{"compound": "bare Co(0001)", "system": "ordered monolayer of the amine C18H39N (R-NH2 → RNH2*, R = octadecyl), 5.44 molecules per nm², 2 per cell", "method": "optB88-vdW on rev-vdW-DF2 geometries", "remark": "not checked against measurements; uncertain by about 0.2 μB", "change in the ferromagnetic slab's spin moment on coating [μB per molecule]": -0.2}